First-principles data

Crystal & Space group & Method & Root mean square displacement (RMSD) of calcium atoms along a single axis at 0 K [pm] & Root mean square displacement (RMSD) of calcium atoms along a single axis at 300 K [pm] & Root mean square displacement (RMSD) of arsenic atoms along a single axis at 0 K [pm] & Root mean square displacement (RMSD) of arsenic atoms along a single axis at 300 K [pm] & Root mean square displacement (RMSD) of cadmium atoms along a single axis at 0 K [pm] & Root mean square displacement (RMSD) of cadmium atoms along a single axis at 300 K [pm] \\
\hline
Ca2CdAs2 & Cmc21 & DFT (r2SCAN) & 5.5 & 11.2 & 4.4 & 9.9 & 4.2 & 10.4 \\